Simulation summary

The Si–Sc complex (Si(Hf)–Sc(Hf)) in ferroelectric orthorhombic hafnium oxide was studied in PBE0, where its binding energy (positive if they attract) (Sc_Hf(-1) + Si_Hf(+1) → Sc_Hf–Si_Hf(0)) equals 0.38 eV, its binding energy (positive if they attract) (Sc_Hf(-1) + Si_Hf(0) → Sc_Hf–Si_Hf(-1)) equals 0.17 eV, its binding energy (positive if they attract) (Sc_Hf(-1) + Si_Hf(-1) → Sc_Hf–Si_Hf(-2)) equals 0.10 eV and its binding energy (positive if they attract) (Sc_Hf(-1) + Si_Hf(-2) → Sc_Hf–Si_Hf(-3)) equals -0.10 eV.
The H–Si complex (H(i)–Si(Al)) in alpha-alumina (R-3c, rhombohedral) was studied in PBE0 (remark: Si_Al–H_i(-2) has rearranged away from the named sites), where its binding energy (positive if they attract) (Si_Al(-1) + H_i(-1) → Si_Al–H_i(-2)) equals 1.54 eV.
The vacancy–C complex (V(Si)–C(Si)) in quartz (silica) (P3221, trigonal) was studied in PBE0 (remark: C_Si–v_Si(-3) may not be converged; C_Si–v_Si can rearrange into a lower defect; v_Si(-3) may not be converged), where its binding energy (positive if they attract) (C_Si(0) + v_Si(-3) → C_Si–v_Si(-3)) equals 1.07 eV.
Within HSE06 hybrid DFT, Si on Hf's site next to W on Hf's site in HfZrO4 (Pc) (an ordered alloy) (remark: some electrons of Si_Hf–W_Hf(-6) may be the host's own; Si_Hf–W_Hf(-6) may not be converged; the host may rearrange around Si_Hf–W_Hf(-6); some electrons of Si_Hf(-2) may be the host's own; some electrons of W_Hf(-4) may be the host's own) is found to have a binding energy (positive if they attract) (Si_Hf(-2) + W_Hf(-4) → Si_Hf–W_Hf(-6)) of -0.38 eV.
The C–C complex (C(N)–C(N)) in gallium nitride was studied in r2SCAN meta-GGA, where its binding energy (positive if they attract) (C_N(+1) + C_N(+1) → C_N–C_N(+2)) equals 1.41 eV, its binding energy (positive if they attract) (C_N(-1) + C_N(0) → C_N–C_N(-1)) equals 0.40 eV and its binding energy (positive if they attract) (C_N(-1) + C_N(-1) → C_N–C_N(-2)) equals -0.47 eV.
The Sn–Si complex (Sn(Zn)–Si(Zn)) in zinc oxide was studied in HSE06 hybrid DFT (remark: Si_Zn–Sn_Zn(+4) may not be converged), where its binding energy (positive if they attract) (Si_Zn(+2) + Sn_Zn(+2) → Si_Zn–Sn_Zn(+4)) equals -1.57 eV.
The F–Sc complex (F(i)–Sc(Si)) in 4H-silicon carbide was studied in HSE06 hybrid DFT, where its binding energy (positive if they attract) (Fermi level at the valence band's top) equals 1.43 eV, its binding energy (positive if they attract) (Fermi level at mid-gap) equals 0.22 eV, its binding energy (positive if they attract) (Fermi level at the conduction band's bottom) equals 0.16 eV and its binding energy (positive if they attract) (between neutral defects) equals 2.89 eV.
As on Si's site next to a vacancy of Si in diamond cubic Si (Fd-3m) was studied in HSE06 hybrid DFT (remark: the host may rearrange around v_Si(-2)), where its binding energy (positive if they attract) (As_Si(+1) + v_Si(-2) → As_Si–v_Si(-1)) equals 1.57 eV.
Within PBE0, the Mg–Al complex (Mg(Zr)–Al(Zr)) in monoclinic zirconia (remark: the host may rearrange around Al_Zr–Mg_Zr(0)) is found to have a binding energy (positive if they attract) (Al_Zr(0) + Mg_Zr(0) → Al_Zr–Mg_Zr(0)) of 1.17 eV.
The Li–S complex (Li(i)–S(O)) in β-gallium oxide was studied in r2SCAN meta-GGA, where its binding energy (positive if they attract) (S_O(+2) + Li_i(+1) → S_O–Li_i(+3)) equals -0.47 eV and its binding energy (positive if they attract) (S_O(0) + Li_i(+1) → S_O–Li_i(+1)) equals 0.03 eV.